Calculated properties

When Cd5S2Se2Te (space group I-4m2) (-3% uniaxial strain along [001]) is calculated with PET-OMat-S (machine-learned potential), the energy relative to the unstrained structure is 1.975 meV/atom and the uniaxial stress (+ tensile, − compressive) is -0.677 GPa.
When SnSi2O6 (space group C2, #5) (biaxial ε∥ = -0.8%, (001) plane) is calculated with PBEsol, the energy relative to the unstrained structure is 0.571 meV/atom and the average in-plane stress (tensile positive) is -0.475 GPa.
When Nb4TaVC2N4 (space group Cm, #8) (under uniaxial strain of +2% in the [100] direction) is calculated with PET-OMat-S (machine-learned potential), the energy relative to the unstrained structure is 6.692 meV/atom and the uniaxial stress (+ tensile, − compressive) is 9.405 GPa.
We ran PBEsol on MgBi2TiO6 (space group R-3, #148) (biaxial ε∥ = +3%, (0001) plane) and found that its energy relative to the unstrained structure is 16.53 meV/atom and its average in-plane stress (tensile positive) is 7.209 GPa.
We ran PET-OMat-S (machine-learned potential) on NbMoCN (space group R3m, #160) (biaxial ε∥ = -1%, (0001) plane) and found that its energy relative to the unstrained structure is 3.253 meV/atom and its average in-plane stress (tensile positive) is -4.738 GPa.
When Ba2LaAg3O6 (space group P4/mmm, #123) ((110) plane strained biaxially by +4.5%, remaining dimensions unchanged) is calculated with SevenNet-0 (machine-learned potential), the energy relative to the unstrained structure is 31.24 meV/atom and the average in-plane stress (tensile positive) is 5.560 GPa.
When LaPt5 (space group P6/mmm, #191) (under uniaxial strain of -0.8% in the [1-100] direction) is calculated with optB88-vdW, the energy relative to the unstrained structure is 0.685 meV/atom and the uniaxial stress (+ tensile, − compressive) is -1.492 GPa.
When potassium fluoride (space group Fm-3m, #225) (biaxial ε∥ = +2.4%, (111) plane) is calculated with MACE-MPA-0 (machine-learned potential), the energy relative to the unstrained structure is 3.671 meV/atom and the average in-plane stress (tensile positive) is 1.199 GPa.
When CuAu-I ordered InGaAs2 (space group P-4m2, #115) (+3% [110] uniaxial strain, lateral dimensions fixed) is calculated with PBEsol, the energy relative to the unstrained structure is 6.148 meV/atom and the uniaxial stress (+ tensile, − compressive) is 2.585 GPa.
When KTi2CP (space group P4mm, #99) (biaxial ε∥ = -1.5%, (110) plane) is calculated with MACE-MPA-0 (machine-learned potential), the energy relative to the unstrained structure is 3.218 meV/atom and the average in-plane stress (tensile positive) is -1.635 GPa.
When Bi2TaNbO8 (space group Pm, #6) (under uniaxial strain of -3% in the [100] direction) is calculated with PBEsol, the energy relative to the unstrained structure is 3.268 meV/atom and the uniaxial stress (+ tensile, − compressive) is -2.251 GPa.
We ran PBEsol on ScGa3O6 (space group Cm, #8) (biaxial ε∥ = +0.8%, (001) plane) and found that its energy relative to the unstrained structure is 0.794 meV/atom and its average in-plane stress (tensile positive) is 1.504 GPa.